Formula	Space group	Case	Theory	Result
ZrCuGa	Pnma	-	GAM	density of states within about 0.4 eV of the Fermi level 0.711 states/eV per atom
NiCo2S4	I41/amd	-	MS0	density of states within about 0.4 eV of the Fermi level 0.548 states/eV per atom
LaAuAgGe2	I-4m2	Ni on the Au site (Ni_Au), 11.1% Ni	r2SCAN+rVV10	density of states within about 0.4 eV of the Fermi level 0.284 states/eV per atom
1T-TiSe2	P-3m1	Lu substituting for Ti, 25% Lu	HSE06+D3(BJ)	density of states within about 0.4 eV of the Fermi level 0.225 states/eV per atom
Y2Ru3CoSi4	P-4m2	neutral interstitial Y (Y_i), 30-atom cell	WC	density of states within about 0.4 eV of the Fermi level 0.479 states/eV per atom
Pt2Co3Cu3	C222	-	rev-vdW-DF2	density of states within about 0.4 eV of the Fermi level 1.146 states/eV per atom; spin polarisation near the Fermi level -65.22 %; largest spin moment on one atom 1.739 μB
Al8C3N4	R-3m	-	r2SCAN+SOC	density of states within about 0.4 eV of the Fermi level 0.083 states/eV per atom
LaTa6Sn6	P6/mmm	neutral Ta vacancy, 26-atom cell	BLYP	density of states within about 0.4 eV of the Fermi level 0.536 states/eV per atom
YRhAuAg	Pmmm	neutral Ag on the Rh site (Ag_Rh), 32-atom cell	r²SCAN	density of states within about 0.4 eV of the Fermi level 0.397 states/eV per atom
V3Mo4	R-3	neutral vanadium vacancy (Vac_V), 28-atom cell	PBEsol	density of states within about 0.4 eV of the Fermi level 0.810 states/eV per atom
La6NSe3S2	C2/m	neutral S interstitial, 36-atom cell	r²SCAN	density of states within about 0.4 eV of the Fermi level 0.395 states/eV per atom
BaPtPdIn2	P4/nmm	neutral interstitial Ba (Ba_i), 30-atom cell	SOGGA	density of states within about 0.4 eV of the Fermi level 0.527 states/eV per atom